Computed values

compound & case & theory & remark & result \\
\hline
low-density amorphous InGaZnO$_{4}$ (5.24 g/cm³) & Zn atom (neighbours O at 1.88 and 1.95 Å; H at 1.75 Å; nearest metal Ga at 2.83 Å; 1.74 Å from the defect) at an O vacancy holding one H (charge 0; as H on metal; the missing O was bonded to 2 In, 1 Ga and 1 Zn; nearest metals Zn at 1.7 Å, Ga at 1.9 Å, In at 2.3 Å, In at 2.6 Å and In at 3.9 Å) & LAK on r²SCAN geometries & a learned potential made the glass; this form is never the stable one in HSE06 & s-projected atomic spin population (PAW sphere) 0.023 electrons; p component of the local spin magnetization in the PAW sphere 0.039 electrons; d-orbital spin population in the atom's PAW sphere 0.011 electrons \\
amorphous In-Ga-Zn-O (In:Ga:Zn = 1:4:1) & Ga atom (neighbours O at 1.83, 1.87, 1.88 and 1.90 Å; nearest metal In at 3.11 Å; 6.9 Å from the defect) at an O vacancy holding one H (charge 0; as H on metal; the missing O was bonded to 1 In and 2 Ga; nearest metals Ga at 1.7 Å, Ga at 2.1 Å, In at 3.0 Å, Ga at 3.2 Å and Ga at 3.3 Å) & HSE06 on r²SCAN geometries & a learned potential made the glass; it may ionize in a larger cell; this form is never the stable one in HSE06 & s-projected atomic spin population (PAW sphere) 0.005 electrons; p component of the local spin magnetization in the PAW sphere 0.003 electrons; d-orbital spin population in the atom's PAW sphere 0.001 electrons \\
amorphous ternary oxide containing indium and gallium in a mole ratio of 1 to 2 & H atom (neighbours In at 1.84 Å (which has 4 O), In at 2.05 Å (5 O), Ga at 2.19 Å (3 O); nearest O at 2.64 and 2.72 Å) at an O vacancy holding one H (charge 0; as H on metal; the missing O was bonded to 2 In and 2 Ga; nearest metals Ga at 1.8 Å, In at 2.0 Å, In at 2.3 Å, Ga at 2.5 Å and Ga at 3.7 Å) & HSE06 on r²SCAN geometries & a learned potential made the glass; it may ionize in a larger cell; this form is never the stable one in HSE06 & s-projected atomic spin population (PAW sphere) 0.016 electrons \\